[HSE06] Cs₂Ag₂HfS₄ [C222]: density = 4.841 g/cm³, mean distance to the nearest neighbour = 2.715 Å, lattice constant a = 6.203 Å, lattice constant b = 14.11 Å, lattice constant c = 6.180 Å, mean distance from the Ag site to its 4 nearest neighbours = 2.613 Å
[r2SCAN] Sc₂CrPt₉ [P4/mmm]: volume = 15.5 Å³/atom
[PBEsol+DMFT] V₃B₄ [Immm], uniaxial strain ε = -1.5% along [001]: largest lasting moment of a d shell in the paramagnet = 0.129 μB, largest instantaneous moment of a d shell = 1.760 μB, mass enhancement of the quasiparticles = 1.178
[r2SCAN] Cu₂SnP₂ [I-42d]: volume = 18.2 Å³/atom